DFT results

crystal  system  functional  remark  result
polar orthorhombic (Pca21) Hf0.5Zr0.5O2 with Si on 6.25% of the cation sites  (001) film at -2% biaxial strain, one quasi-random Hf15Zr15Si2O64 cell  r2SCAN+rVV10  -  mean Z* of Si 4.20 e; mean Z* of Hf 5.23 e; mean Z* of Zr 5.30 e; mean Z* of O -2.60 e
HfO2 with the monoclinic P21/c structure and 6.25% cationic substitution by Si  on a (111) polar-phase template at -3% epitaxial strain, in its own energetically favored orientation, one Hf30Si2O64 quasirandom configuration  r2SCAN+rVV10  the monoclinic phase is strongly distorted  mean Z* of Si 4.11 e; mean Z* of Hf 5.13 e; mean Z* of O -2.53 e